r²SCAN predicts that an O atom (bonded to 1 In and 2 Ga; 2.78 Å from the defect) at an O vacancy holding two H (charge 0; as two H on metals; the missing O was bonded to 2 In and 1 Zn; nearest metals In at 2.0 Å, In at 2.1 Å, Zn at 2.2 Å, Ga at 2.9 Å and Zn at 3.3 Å) in amorphous InGaZnO4 quenched at 3 K/ps (remark: not checked against measurements; a learned potential made the glass; with the core hole its sign may differ) has an initial-state ΔBE(O 1s) vs. the O mean in the defect-free film of -0.35 eV and a defect-induced initial-state shift in the O 1s binding energy of the same atom of -0.27 eV.